Formula; Symmetry; Functional; Remark; Net magnetic moment [μB per atom]
NiS; P4₂/m; DFT (r2SCAN); -; 0.0
rhombohedral AlLaO₃; -; r²SCANh; -; 0.0
FK; Fm3̄m; r²SCAN+rVV10; -; 0.0
FeMoSe₄Ti; Cm; DFT (r2SCAN); the magnetic order is undecided; 0.0
LaNaO₄V; P4/nmm; r²SCAN+U; -; 0.0
K₂Na₄O₃; P3̄m1; r²SCAN+rVV10; -; 0.0
Ga₄NiPtSc; P4/mmm; DFT (r2SCAN); -; 0.0
Al₂PdS₄; P4₂/mnm; r²SCAN+rVV10; -; 0.0
BiCsLa₂O₆; F4̄3m; DFT (r2SCAN); -; 0.0
CeMg₈Ni; P4/m; DFT (r2SCAN); -; 0.2
LaIr3Ga2; P6/mmm; DFT (r2SCAN); -; 0.0
Pd₂RhV; P4/mmm; DFT (r2SCAN); -; 0.0
Os₂Si₂Th; I4/mmm; r²SCAN+rVV10; -; 0.0
Cs₄GdRbSe₄; Pmmn; DFT-PBE; -; 0.7
LaOs; P6₃/mmc; r²SCAN+rVV10; -; 0.0
Ge₆TaV₆; P6/mmm; DFT (r2SCAN); -; 0.0